Task: estimate the MS-B86bl result for a neutral palladium monovacancy (11-fold site) in ScPd5S in P4/mmm (28-atom cell, from the pure elements) (remark: doubtful: it includes the strain energy of another functional's geometry).
Answer: formation energy E_f 1.01 eV

Q: What does r2SCAN+rVV10 give for the neutral nitrogen interstitial in Ag2Al5 in I4/mmm (35-atom cell, Ag-rich) (remark: doubtful: it includes the strain energy of another functional's geometry)?
A: The formation energy E_f is -1.23 eV.

Task: estimate the r2SCAN+D3(BJ)-ATM result for a neutral Ag vacancy in CaAg2Zn2 in I4/mmm (25-atom cell, from the pure elements).
Answer: formation energy E_f 0.94 eV

Task: estimate the hybrid DFT (HSE06) result for a neutral N vacancy in CaInN in P4/nmm (24-atom cell, from the pure elements) (remark: doubtful: it includes the strain energy of another functional's geometry).
Answer: formation energy E_f 0.05 eV

Task: estimate the DFT (r2SCAN) result for a neutral nitrogen monovacancy (site 1 of 8) in In6GaAlN8 in Pm (32-atom cell, from the pure elements).
Answer: formation energy E_f 2.50 eV

Task: estimate the OFR2 result for a neutral O interstitial in CrNbCN in P4/mmm (32-atom cell, from the pure elements) (remark: doubtful: it includes the strain energy of another functional's geometry).
Answer: formation energy E_f 2.11 eV

Task: estimate the PET-MAD-S 1.6 (machine-learned potential) result for neutral antisite palladium on the magnesium sublattice in Mg3Y3PdCuAl in P3 (27-atom cell, from the pure elements).
Answer: formation energy E_f -0.84 eV

Task: estimate the r2SCAN+rVV10 result for a neutral titanium monovacancy (next to 4 Al, 6 Cu and 4 Ti) in Ti2CoCu3Al2 in Pm (32-atom cell, from the pure elements).
Answer: formation energy E_f 2.02 eV

Task: estimate the MACE-MPA-0 (machine-learned potential) result for a neutral yttrium monovacancy in La3Y2Sn3 in P63/mcm (32-atom cell, from the pure elements).
Answer: formation energy E_f 1.93 eV

Q: What does PBEsol+D3(BJ) give for a neutral Zn vacancy in CdZnIn4O8 in R3m (56-atom cell, from the pure elements) (remark: doubtful: it includes the strain energy of another functional's geometry)?
A: The formation energy E_f is 6.30 eV.

Q: What does PET-OMat-S (machine-learned potential) give for a neutral sulfur monovacancy (site 3 of 3) in MgZn3S3Te in Pm (32-atom cell, from the pure elements)?
A: The formation energy E_f is 3.50 eV.

Task: estimate the DFT (PBEsol) result for a neutral barium monovacancy in BaPdAgSb2 in P4/nmm (30-atom cell, from the pure elements).
Answer: formation energy E_f 4.08 eV

Q: What does r2SCAN+rVV10 give for neutral antisite palladium on the indium sublattice in SrPd4In in F-43m (24-atom cell, from the pure elements)?
A: The formation energy E_f is 1.36 eV.

Task: estimate the r2SCAN+SOC result for the neutral boron interstitial in RuRh2Al3 in P4/mmm (24-atom cell, from the pure elements).
Answer: formation energy E_f 2.27 eV

Q: What does PET-OMat-S (machine-learned potential) give for a neutral boron self-interstitial in Ba2Pd6BSb in C2/m (30-atom cell, from the pure elements) (remark: doubtful)?
A: The formation energy E_f is 0.83 eV.

Q: What does DFT (r2SCAN) give for a neutral S interstitial in HgIn2S4 in I41/amd (28-atom cell, from the pure elements)?
A: The formation energy E_f is 1.59 eV.